Relaxed structures from a DFT study of the reaction O-Sn(NMe2)3* + H2O2 → O-Sn(NMe2)2(OOH)* + HNMe2 (co-reactant's ligand exchange; following O-H* + Sn(NMe2)4 → O-Sn(NMe2)3* + HNMe2; the grafted Sn is bonded to one O of the surface) on α-cristobalite SiO2(101) with 4.9 single silanols per nm²

They can include metastable forms, forms that only their symmetry keeps from distorting, and reference structures, such as a clean host or a free molecule. Many lattices were held, and may come from another functional. Learned potentials proposed many of the starting structures, and made any amorphous part.

A slab (4 C, 28 H, 2 N, 66 O, 32 Si and 1 Sn atoms), relaxed in r2SCAN+rVV10 with the first 40 atoms held:
133
Lattice="12.8567 0 0 -2.0524 12.6918 0 0 0 27.5" pbc="T T F"
H 7.08 2.814 6
H 3.353 5.987 6
H -0.375 9.16 6
H 8.755 12.333 6
H 1.73 0.184 6.474
H 10.859 3.357 6.474
H 7.132 6.53 6.474
H 3.405 9.703 6.474
O 5.86 1.102 7.332
O 2.133 4.275 7.332
O 11.262 7.448 7.332
O 7.535 10.621 7.332
Si 6.589 2.542 7.355
Si 2.862 5.715 7.355
Si -0.866 8.888 7.355
Si 8.264 12.061 7.355
Si 2.254 0.295 7.843
O 9.267 0.518 7.773
Si 11.383 3.467 7.843
O 5.539 3.691 7.773
Si 7.656 6.64 7.843
O 1.812 6.864 7.773
Si 3.929 9.813 7.843
O 10.941 10.037 7.773
O 0 2.816 7.898
O 9.129 5.989 7.898
O 5.402 9.162 7.898
O 1.675 12.335 7.898
Si 5.232 0.017 8.345
O 2.383 1.84 8.29
Si 1.505 3.19 8.345
O 11.512 5.013 8.29
Si 10.634 6.363 8.345
O 7.785 8.186 8.29
Si 6.907 9.536 8.345
O 4.058 11.358 8.29
O 7.806 2.577 8.414
O 4.078 5.75 8.414
O 0.351 8.923 8.414
O 9.481 12.096 8.414
Si 9.111 1.722 8.849
Si 10.774 11.238 8.846
O 10.408 2.682 8.863
Si 5.377 4.89 8.855
O 6.68 5.847 8.866
Si 1.649 8.065 8.853
O 2.956 9.016 8.868
O -0.774 12.187 8.868
O 5.258 0.639 9.842
O 1.533 3.841 9.816
O 10.682 7.011 9.819
O 6.917 10.152 9.838
O 8.963 1.148 10.348
O 1.44 7.487 10.35
O 10.507 10.657 10.327
O 5.183 4.314 10.355
O 0.166 2.1 11.229
O 9.218 5.315 11.179
Si 10.004 6.729 11.248
O 1.781 11.622 11.2
Si 4.618 0.349 11.3
Si 0.902 3.545 11.264
O 5.497 8.486 11.294
Si 6.283 9.909 11.299
O -0.155 4.716 11.625
O 8.972 7.918 11.595
O 3.596 1.542 11.689
O 5.279 11.112 11.668
Si 11.058 10.809 11.837
Si 9.451 1.371 11.878
Si 5.675 4.489 11.89
Si 1.914 7.669 11.886
O -0.332 10.147 11.925
O 10.921 0.759 12.146
O 7.163 3.902 12.099
O 3.388 7.046 12.101
O 9.568 2.939 12.257
Si 8.704 4.297 12.337
O 5.771 6.055 12.294
O 2.034 9.223 12.308
Si 1.176 10.598 12.306
O -1.646 12.358 12.27
O 5.77 0.33 12.439
Si 12.483 1.079 12.377
O 2.081 3.594 12.362
O 11.153 6.723 12.388
Si 4.926 7.424 12.374
O 7.459 9.904 12.409
O 8.38 0.618 12.808
Si 3.365 2.702 12.802
Si -0.386 5.856 12.751
O 0.879 6.861 12.836
Si 8.77 9.029 12.757
O 10.049 10.02 12.83
Si 5.102 12.257 12.811
O 4.664 3.675 12.855
O 1.243 11.355 13.715
O -0.1 1.76 13.835
O 8.911 5.027 13.787
O 5.036 8.073 13.878
H 0.838 1.809 14.094
H 9.81 4.974 14.144
O 2.923 2.113 14.237
O -0.734 5.153 14.181
H 8.681 7.346 14.221
H 5.922 8.285 14.204
O 8.478 8.291 14.178
H -0.382 4.266 14.325
O 5.099 11.668 14.305
H 4.463 11.022 14.67
H 3.391 1.415 14.788
H 3.674 8.609 14.906
H -0.928 9.143 14.854
H -1.344 10.863 15.008
O 2.945 8.881 15.508
C -1.105 9.958 15.573
Sn 1.566 11.159 15.63
H 5.941 0.469 15.71
O 3.364 10.267 15.818
N 3.865 0.438 16.136
H 10.865 9.696 16.164
C 5.238 0.86 16.448
H 5.284 1.955 16.417
N 0.016 10.193 16.482
H 0.526 8.117 16.655
H 1.9 0.597 16.908
C 2.913 0.94 17.136
H 2.918 2.036 17.103
C 0.337 9.007 17.273
H 5.561 0.535 17.446
H -0.509 8.792 17.937
H 1.22 9.179 17.893
H 3.163 0.626 18.159

A slab (4 C, 28 H, 2 N, 66 O, 32 Si and 1 Sn atoms), relaxed in r2SCAN+rVV10 with the first 40 atoms held:
133
Lattice="12.8567 0 0 -2.0524 12.6918 0 0 0 27.5" pbc="T T F"
H 7.08 2.814 6
H 3.353 5.987 6
H -0.375 9.16 6
H 8.755 12.333 6
H 1.73 0.184 6.474
H 10.859 3.357 6.474
H 7.132 6.53 6.474
H 3.405 9.703 6.474
O 5.86 1.102 7.332
O 2.133 4.275 7.332
O 11.262 7.448 7.332
O 7.535 10.621 7.332
Si 6.589 2.542 7.355
Si 2.862 5.715 7.355
Si -0.866 8.888 7.355
Si 8.264 12.061 7.355
Si 2.254 0.295 7.843
O 9.267 0.518 7.773
Si 11.383 3.467 7.843
O 5.539 3.691 7.773
Si 7.656 6.64 7.843
O 1.812 6.864 7.773
Si 3.929 9.813 7.843
O 10.941 10.037 7.773
O 0 2.816 7.898
O 9.129 5.989 7.898
O 5.402 9.162 7.898
O 1.675 12.335 7.898
Si 5.232 0.017 8.345
O 2.383 1.84 8.29
Si 1.505 3.19 8.345
O 11.512 5.013 8.29
Si 10.634 6.363 8.345
O 7.785 8.186 8.29
Si 6.907 9.536 8.345
O 4.058 11.358 8.29
O 7.806 2.577 8.414
O 4.078 5.75 8.414
O 0.351 8.923 8.414
O 9.481 12.096 8.414
Si 9.111 1.722 8.849
Si 10.774 11.238 8.845
O 10.409 2.682 8.863
Si 5.377 4.89 8.857
O 6.68 5.847 8.866
Si 1.649 8.065 8.853
O 2.955 9.016 8.868
O -0.773 12.186 8.868
O 5.257 0.639 9.841
O 1.531 3.84 9.816
O 10.683 7.013 9.819
O 6.914 10.154 9.838
O 8.966 1.145 10.347
O 1.441 7.486 10.349
O 10.505 10.657 10.326
O 5.184 4.311 10.356
O 0.168 2.099 11.233
O 9.217 5.318 11.178
Si 10.005 6.731 11.247
O 1.785 11.619 11.2
Si 4.618 0.348 11.3
Si 0.903 3.544 11.266
O 5.499 8.487 11.296
Si 6.284 9.91 11.301
O -0.154 4.715 11.627
O 8.974 7.92 11.595
O 3.593 1.537 11.69
O 5.28 11.111 11.678
Si 11.061 10.807 11.834
Si 9.454 1.371 11.876
Si 5.677 4.484 11.891
Si 1.917 7.666 11.885
O -0.33 10.142 11.916
O 10.923 0.757 12.148
O 7.166 3.899 12.099
O 3.392 7.043 12.099
O 9.575 2.941 12.248
Si 8.707 4.296 12.335
O 5.774 6.051 12.291
O 2.038 9.22 12.307
Si 1.177 10.593 12.301
O -1.642 12.356 12.269
O 5.771 0.334 12.437
Si 12.486 1.076 12.38
O 2.084 3.595 12.361
O 11.154 6.723 12.387
Si 4.93 7.42 12.373
O 7.463 9.907 12.408
O 8.381 0.624 12.808
Si 3.364 2.699 12.802
Si -0.386 5.857 12.751
O 0.881 6.86 12.835
Si 8.773 9.031 12.756
O 10.054 10.018 12.83
Si 5.103 12.263 12.814
O 4.667 3.669 12.855
O 1.237 11.343 13.713
O -0.097 1.756 13.838
O 8.918 5.024 13.785
O 5.045 8.067 13.878
H 0.842 1.808 14.093
H 9.819 4.97 14.138
O 2.917 2.111 14.237
O -0.735 5.158 14.184
H 8.694 7.355 14.229
H 5.933 8.266 14.204
O 8.476 8.295 14.178
H -0.375 4.275 14.334
O 5.093 11.686 14.313
H 4.474 11.019 14.668
H 3.361 1.392 14.779
H 3.687 8.587 14.91
H -0.885 9.035 14.865
H -1.329 10.751 14.976
O 2.964 8.856 15.521
C -1.08 9.864 15.563
Sn 1.568 11.125 15.624
H 5.896 0.48 15.715
O 3.375 10.25 15.811
N 3.82 0.407 16.133
H 10.891 9.603 16.155
C 5.178 0.878 16.435
H 5.192 1.973 16.362
N 0.032 10.137 16.471
H 0.584 8.078 16.7
H 1.857 0.485 16.922
C 2.854 0.882 17.131
H 2.804 1.976 17.078
C 0.37 8.978 17.293
H 5.504 0.602 17.447
H 1.243 9.186 17.916
H -0.477 8.762 17.956
H 3.13 0.6 18.156

A slab (4 C, 28 H, 2 N, 66 O, 32 Si and 1 Sn atoms), relaxed in r2SCAN+rVV10 with the first 40 atoms held:
133
Lattice="12.8567 0 0 -2.0524 12.6918 0 0 0 27.5" pbc="T T F"
H 7.08 2.814 6
H 3.353 5.987 6
H -0.375 9.16 6
H 8.755 12.333 6
H 1.73 0.184 6.474
H 10.859 3.357 6.474
H 7.132 6.53 6.474
H 3.405 9.703 6.474
O 5.86 1.102 7.332
O 2.133 4.275 7.332
O 11.262 7.448 7.332
O 7.535 10.621 7.332
Si 6.589 2.542 7.355
Si 2.862 5.715 7.355
Si -0.866 8.888 7.355
Si 8.264 12.061 7.355
Si 2.254 0.295 7.843
O 9.267 0.518 7.773
Si 11.383 3.467 7.843
O 5.539 3.691 7.773
Si 7.656 6.64 7.843
O 1.812 6.864 7.773
Si 3.929 9.813 7.843
O 10.941 10.037 7.773
O 0 2.816 7.898
O 9.129 5.989 7.898
O 5.402 9.162 7.898
O 1.675 12.335 7.898
Si 5.232 0.017 8.345
O 2.383 1.84 8.29
Si 1.505 3.19 8.345
O 11.512 5.013 8.29
Si 10.634 6.363 8.345
O 7.785 8.186 8.29
Si 6.907 9.536 8.345
O 4.058 11.358 8.29
O 7.806 2.577 8.414
O 4.078 5.75 8.414
O 0.351 8.923 8.414
O 9.481 12.096 8.414
Si 9.111 1.722 8.85
Si 10.774 11.238 8.846
O 10.408 2.682 8.863
Si 5.377 4.89 8.856
O 6.68 5.847 8.866
Si 1.649 8.065 8.853
O 2.956 9.015 8.868
O -0.774 12.186 8.868
O 5.261 0.651 9.836
O 1.529 3.842 9.815
O 10.682 7.01 9.82
O 6.915 10.15 9.84
O 1.438 7.487 10.349
O 10.504 10.659 10.328
O 8.965 1.146 10.35
O 5.184 4.315 10.357
O 0.166 2.099 11.232
O 9.217 5.313 11.181
Si 10.005 6.726 11.249
O 1.795 11.614 11.167
Si 4.619 0.347 11.29
Si 0.899 3.545 11.263
O 5.508 8.479 11.303
Si 6.289 9.904 11.304
O -0.158 4.713 11.625
O 8.975 7.916 11.597
O 3.589 1.53 11.688
O 5.281 11.102 11.679
Si 11.064 10.808 11.836
Si 9.451 1.367 11.881
Si 5.672 4.484 11.894
Si 1.913 7.668 11.886
O -0.324 10.152 11.91
O 7.162 3.9 12.104
O 3.389 7.045 12.097
O 10.922 0.758 12.153
O 9.565 2.935 12.259
Si 8.704 4.295 12.339
O 5.766 6.048 12.306
O 2.038 9.223 12.305
Si 1.186 10.602 12.282
O -1.644 12.357 12.272
O 5.773 0.332 12.427
Si 12.485 1.077 12.38
O 2.083 3.596 12.355
O 11.152 6.719 12.389
Si 4.925 7.42 12.379
O 7.47 9.905 12.411
O 8.382 0.61 12.812
Si 3.359 2.695 12.797
Si -0.386 5.855 12.752
O 0.882 6.856 12.833
Si 8.781 9.028 12.759
O 10.063 10.015 12.834
Si 5.098 12.255 12.812
O 4.663 3.661 12.853
O 1.273 11.392 13.672
O -0.092 1.755 13.839
O 8.915 5.024 13.789
O 5.028 8.071 13.884
H 0.85 1.821 14.083
H 9.818 4.978 14.136
O 2.902 2.111 14.23
O -0.735 5.147 14.181
H 8.686 7.345 14.22
H 5.913 8.283 14.212
O 8.492 8.292 14.183
H -0.384 4.259 14.32
O 5.073 11.674 14.312
H 4.434 11.022 14.653
H 3.347 1.396 14.779
H 3.655 8.58 14.925
H -1.412 11.259 15.122
O 2.92 8.835 15.527
Sn 1.498 11.123 15.587
H 5.858 0.457 15.721
H 10.762 9.746 15.711
O 3.288 10.24 15.808
C -1.388 10.549 15.956
N 3.779 0.411 16.121
N -0.056 9.983 16.119
H 5.185 1.928 16.445
C 5.145 0.832 16.458
H 1.8 0.578 16.846
H -1.755 11.06 16.86
H -0.619 8.193 17.023
C 2.813 0.889 17.115
H 2.833 1.985 17.126
C 0.05 9.041 17.219
H 1.066 8.649 17.292
H 5.46 0.493 17.455
H 3.03 0.536 18.134
H -0.238 9.476 18.189

A slab (4 C, 28 H, 2 N, 66 O, 32 Si and 1 Sn atoms), relaxed in r2SCAN+rVV10 with the first 40 atoms held:
133
Lattice="12.8567 0 0 -2.0524 12.6918 0 0 0 27.5" pbc="T T F"
H 7.08 2.814 6
H 3.353 5.987 6
H -0.375 9.16 6
H 8.755 12.333 6
H 1.73 0.184 6.474
H 10.859 3.357 6.474
H 7.132 6.53 6.474
H 3.405 9.703 6.474
O 5.86 1.102 7.332
O 2.133 4.275 7.332
O 11.262 7.448 7.332
O 7.535 10.621 7.332
Si 6.589 2.542 7.355
Si 2.862 5.715 7.355
Si -0.866 8.888 7.355
Si 8.264 12.061 7.355
Si 2.254 0.294 7.843
O 9.266 0.518 7.774
Si 11.383 3.467 7.843
O 5.539 3.691 7.774
Si 7.656 6.64 7.843
O 1.812 6.864 7.774
Si 3.929 9.813 7.843
O 10.942 10.037 7.774
O 0 2.816 7.898
O 9.129 5.989 7.898
O 5.402 9.162 7.898
O 1.675 12.335 7.898
Si 5.232 0.017 8.345
O 2.383 1.84 8.29
Si 1.505 3.19 8.345
O 11.512 5.013 8.29
Si 10.634 6.363 8.345
O 7.785 8.186 8.29
Si 6.907 9.536 8.345
O 4.058 11.358 8.29
O 7.806 2.577 8.414
O 4.078 5.75 8.414
O 0.351 8.923 8.414
O 9.48 12.096 8.414
Si 10.774 11.238 8.847
Si 9.111 1.721 8.85
O 10.409 2.681 8.864
Si 5.377 4.89 8.856
O 6.679 5.848 8.867
Si 1.65 8.065 8.853
O 2.957 9.016 8.869
O -0.774 12.186 8.869
O 5.261 0.646 9.838
O 1.53 3.839 9.817
O 10.681 7.011 9.82
O 6.916 10.155 9.837
O 8.966 1.144 10.35
O 10.502 10.656 10.328
O 5.185 4.312 10.355
O 1.444 7.489 10.35
O 0.165 2.1 11.236
O 9.216 5.318 11.184
Si 10.005 6.731 11.249
O 1.79 11.619 11.181
Si 4.619 0.349 11.294
Si 0.9 3.545 11.266
O 5.51 8.486 11.301
Si 6.29 9.911 11.302
O -0.156 4.715 11.628
O 8.976 7.922 11.598
O 3.592 1.537 11.686
O 5.28 11.109 11.675
Si 11.064 10.806 11.835
Si 9.453 1.368 11.879
Si 5.676 4.485 11.89
Si 1.919 7.67 11.887
O -0.325 10.146 11.907
O 7.164 3.898 12.104
O 3.396 7.05 12.102
O 10.921 0.755 12.154
O 9.57 2.937 12.253
Si 8.706 4.295 12.339
O 5.774 6.05 12.294
O 2.04 9.226 12.307
Si 1.181 10.599 12.29
O -1.642 12.355 12.267
O 5.771 0.334 12.432
Si 12.485 1.074 12.381
O 2.082 3.594 12.362
O 11.155 6.724 12.388
Si 4.934 7.422 12.376
O 7.472 9.917 12.406
O 8.38 0.618 12.811
Si 3.363 2.698 12.798
Si -0.384 5.859 12.752
O 0.887 6.856 12.831
Si 8.778 9.035 12.757
O 10.063 10.016 12.837
Si 5.099 12.259 12.811
O 4.664 3.669 12.853
O 1.251 11.375 13.689
O -0.093 1.744 13.844
O 8.917 5.018 13.792
O 5.052 8.066 13.883
H 0.848 1.806 14.089
H 9.82 4.97 14.138
O 2.921 2.108 14.234
O -0.738 5.16 14.184
H 8.69 7.36 14.23
H 5.942 8.264 14.206
O 8.47 8.3 14.179
H -0.361 4.287 14.345
O 5.081 11.676 14.31
H 4.464 10.999 14.645
H 3.379 1.395 14.771
H 3.692 8.545 14.942
H -1.362 11.137 15.094
O 2.967 8.808 15.551
Sn 1.544 11.112 15.596
H 5.914 0.447 15.738
H 10.844 9.647 15.771
O 3.332 10.219 15.791
C -1.33 10.483 15.972
N 3.832 0.403 16.118
N 0.015 9.968 16.187
H 5.233 1.925 16.443
C 5.194 0.828 16.465
H 1.845 0.563 16.823
H -1.724 11.04 16.837
C 2.855 0.878 17.103
H 2.869 1.974 17.114
H -0.512 8.239 17.226
C 0.139 9.113 17.355
H 5.499 0.499 17.468
H 1.163 8.749 17.454
H 3.063 0.526 18.124
H -0.158 9.614 18.291

A slab (4 C, 28 H, 2 N, 66 O, 32 Si and 1 Sn atoms), relaxed in r2SCAN+rVV10 with the first 40 atoms held:
133
Lattice="12.8567 0 0 -2.0524 12.6918 0 0 0 27.5" pbc="T T F"
H 7.08 2.814 6
H 3.353 5.987 6
H -0.375 9.16 6
H 8.755 12.333 6
H 1.73 0.184 6.474
H 10.859 3.357 6.474
H 7.132 6.53 6.474
H 3.405 9.703 6.474
O 5.86 1.102 7.332
O 2.133 4.275 7.332
O 11.262 7.448 7.332
O 7.535 10.621 7.332
Si 6.589 2.542 7.355
Si 2.862 5.715 7.355
Si -0.866 8.888 7.355
Si 8.264 12.061 7.355
Si 2.254 0.295 7.843
O 9.267 0.518 7.773
Si 11.383 3.467 7.843
O 5.539 3.691 7.773
Si 7.656 6.64 7.843
O 1.812 6.864 7.773
Si 3.929 9.813 7.843
O 10.941 10.037 7.773
O 0 2.816 7.898
O 9.129 5.989 7.898
O 5.402 9.162 7.898
O 1.675 12.335 7.898
Si 5.232 0.017 8.345
O 2.383 1.84 8.29
Si 1.505 3.19 8.345
O 11.512 5.013 8.29
Si 10.634 6.363 8.345
O 7.785 8.186 8.29
Si 6.907 9.536 8.345
O 4.058 11.358 8.29
O 7.806 2.577 8.414
O 4.078 5.75 8.414
O 0.351 8.923 8.414
O 9.481 12.096 8.414
Si 1.648 8.065 8.849
Si 10.775 11.24 8.841
Si 9.103 1.717 8.853
O 10.408 2.672 8.867
Si 5.38 4.894 8.853
O 6.684 5.849 8.866
O 2.955 9.016 8.869
O -0.772 12.187 8.87
O 5.271 0.665 9.827
O 1.549 3.793 9.842
O 10.665 6.996 9.83
O 6.959 10.156 9.834
O 8.897 1.126 10.342
O 1.423 7.483 10.34
O 10.513 10.659 10.323
O 5.196 4.34 10.358
O 1.85 11.597 11.149
Si 4.647 0.345 11.281
O 0.129 2.099 11.275
Si 0.93 3.505 11.301
O 9.34 5.247 11.26
Si 10.058 6.696 11.293
O 5.563 8.446 11.258
Si 6.347 9.864 11.293
O 3.603 1.506 11.697
O -0.092 4.705 11.659
O 9.003 7.854 11.684
O 5.314 11.041 11.671
Si 11.1 10.805 11.816
Si 9.434 1.271 11.863
Si 5.722 4.498 11.883
Si 1.972 7.64 11.853
O -0.283 10.144 11.862
O 10.908 0.622 12.005
O 7.204 3.885 12.047
O 3.449 7.013 11.979
Si 1.231 10.573 12.238
O 9.569 2.826 12.284
O 2.083 9.198 12.288
O -1.614 12.346 12.283
O 5.813 0.328 12.401
Si 12.434 1.027 12.359
O 2.097 3.505 12.419
Si 8.747 4.215 12.369
O 5.808 6.044 12.354
O 11.25 6.74 12.388
Si 4.966 7.42 12.366
O 7.519 9.861 12.407
O 8.413 0.486 12.841
Si 3.437 2.678 12.812
O 4.714 3.664 12.823
Si -0.31 5.856 12.772
O 0.971 6.844 12.848
Si 8.846 9.021 12.801
O 10.13 10.006 12.83
Si 5.084 12.178 12.802
O 1.304 11.336 13.645
O -0.239 1.708 13.822
O 8.879 4.876 13.85
O 5.1 8.071 13.851
H 5.007 9.027 13.954
H 9.777 5.001 14.183
O -0.649 5.18 14.217
H -0.376 9.083 14.198
O 4.878 11.429 14.225
O 3.336 2.087 14.315
O 8.745 8.411 14.3
H -0.328 4.28 14.354
H 8.12 7.69 14.429
H -0.105 1.088 14.568
H 2.508 1.69 14.636
H 4.103 11.648 14.797
H 11.247 8.548 15.332
C -0.575 8.903 15.255
Sn 1.015 11.479 15.544
H 0.096 8.109 15.61
H -1.526 11.686 15.775
O -1.585 12.679 15.843
O 1.877 0.397 15.859
H 4.808 1.239 15.994
N -0.443 10.14 16.03
N 2.911 11.835 16.22
C 5.213 0.51 16.698
H 6.299 0.654 16.756
H 3.23 9.817 16.775
C 3.437 10.826 17.146
H 4.525 10.94 17.199
C -0.675 9.922 17.458
H 11.164 9.541 17.597
H 4.791 0.698 17.695
H 0.018 9.191 17.897
H -0.595 10.865 18.008
H 3.035 10.92 18.165
